{"formula": "a-SiO2 (4.1 OH/nm²)", "case": "band of the antisymmetric Si-O stretch of O bonded to two Si (mixed with the rock of CH3 bonded to N; one mode per cell) at the reacting site after the step O-H* + SiMe3(NMe2) → O-SiMe2(NMe2)* + CH4, 1.5 nm² cell", "xc": "rev-vdW-DF2", "remark": "one small patch, and a learned potential made the glass; the product may have lower forms", "average bond length for the stretching mode [Å]": 1.633}
{"formula": "(2×1) Si(001) with H termination everywhere else", "case": "band of the Si-Si stretch of SiH3 bonded to Si (mixed with the motion of the slab's own bonds; one mode per cell) at the reacting site after the step Si2H6(g) → SiH3* + SiH3* (at neighbouring atoms of two dimers in one row (bare Si and bare Ge)), 2.4 nm² cell", "xc": "rev-vdW-DF2", "remark": "the product may have lower forms", "average bond length for the stretching mode [Å]": 2.359}